Simulation summary

Q: What does HISS give for Mo on the Si site in 4H-SiC (quasi-cubic Si site, spin moment 1 μB in charge state +1 and 2 μB in charge state 0) (remark: such values missed their lab check)?
A: The lattice relaxation energy in charge state +1, starting from the relaxed structure of charge state 0 is 0.37 eV, the electron–phonon coupling strength (Huang–Rhys factor) in charge state +1, from the geometry of charge state 0 is 4.4, the effective phonon energy at charge +1, +1/0 configuration coordinate is 77 meV, the lattice relaxation energy in charge state 0, starting from the relaxed structure of charge state +1 is 0.37 eV, the electron–phonon coupling strength (Huang–Rhys factor) in charge state 0, from the geometry of charge state +1 is 4.5 and the effective phonon energy at charge 0, +1/0 configuration coordinate is 76 meV.

Task: estimate the ωB97M(2) with measured sublimation enthalpies and rev-vdW-DF2's formation energy of the solid result for the reaction 3 Ir(CH2CHCH2)3(g) + 5 SiH3CH3(g) → Ir3Si5(s) + 9 CH3CHCH2(g) + 5/2 C2H4(g) + 11/2 H2(g) (remark: the same calculation in ωB97M-V missed its lab check).
Answer: ΔHr at 298 K -4.95 eV